{"compound": "amorphous InGaZnO4 of low density (5.24 g/cm³)", "system": "O atom (bonded to 2 In and 1 Ga; 3.93 Å from the defect) at interstitial H (charge +1; as a hydroxyl; nearest metals In at 2.6 Å, In at 2.7 Å, In at 2.7 Å, Zn at 2.7 Å and Zn at 3.6 Å)", "method": "LAK on r²SCAN geometries", "remark": "such values missed their lab check; a learned potential made the glass", "NQCC C_Q for ¹⁷O [MHz]": 3.92}
{"compound": "amorphous multicomponent oxide with In, Ga and Zn cations in a mole ratio of 10:1:1", "system": "O atom (neighbours Ga at 1.92 Å (which has 5 O), In at 2.15 Å (4 O), In at 2.16 Å (6 O), In at 2.31 Å (6 O); 2.29 Å from the defect) at an O vacancy holding one H (charge +1; as H on metal; the missing O was bonded to 3 In; nearest metals In at 1.9 Å, In at 2.2 Å, In at 2.8 Å, In at 3.3 Å and In at 3.6 Å)", "method": "HSE06 on r²SCAN geometries", "remark": "such values missed their lab check; a learned potential made the glass", "NQCC C_Q for ¹⁷O [MHz]": -1.62, "quadrupole asymmetry parameter η": 0.41}